Computed values

Crystal & System & Method & Remark & Result \\
\hline
substitutional Cl on one Si site 0.6 Å below the Si-terminated C54-TiSi2(111) surface & axes a < b < c, Cl relaxes off the site & rev-vdW-DF2 & the clean surface is partly reconstructed & z(Cl) − z(top atoms of clean surface) 0.13 Å; Δr(Cl) relative to the lattice site 1.21 Å; minimum Cl–Ti interatomic distance 2.44 Å; Cl Bader charge -0.71 e; Δr_max (host atoms) 0.31 Å \\
bare InP (110) surface & reaction Ga(CH3)3(g) → Ga(CH3)2* + CH3* (dissociative adsorption; Ga(CH3)2 goes to the P atom and CH3 to the In atom) at two bonded surface atoms (bare In and bare P), 1.47 nm² cell & r²SCAN+rVV10 & its k-points omit Γ, so the gap may be too wide & top of the slab's occupied states referenced to vacuum before the step -5.61 eV; energy of the slab's lowest unoccupied state relative to the vacuum level before reaction -3.66 eV \\
amorphous In-Ga-Zn oxide (In:Ga:Zn = 1:3:2) & 36 Ga atoms, defect-free, quenched sample 2 & LAK on r²SCAN geometries & such values missed their lab check; a learned potential made the glass & mean abs(C_Q) of Ga-71 over all sites 16.1 MHz; mean absolute value of C_Q (eQV_zz/h) for ⁷¹Ga in the 31 GaO4 units 15.1 MHz; mean absolute value of C_Q (eQV_zz/h) for ⁷¹Ga in the 5 GaO5 units 22.4 MHz \\
dangling bond of N3≡Si• type near the Si3N4 interface with both polar faces of Al0.25Ga0.75N & 5.1 Å into the amorphous Si3N4 from interface 2, the N face, (000-1), of Al0.25Ga0.75N against Si3N4 & TASK & one site in one model; the glass itself may hold the carrier; the same calculation in HSE06 missed its lab check & trap energy E_T − E_V for the 0/-1 transition, with respect to the Al0.25Ga0.75N valence band 3.02 eV \\